Simulation summary

SrAu8Zn4 in I4/mmm
functional: r²SCAN
average interband dielectric loss factor ε″ over the 800–2500 nm band: 54

Sc8P3Te4S in R-3m
functional: r²SCAN
average interband dielectric loss factor ε″ over the 800–2500 nm band: 8.3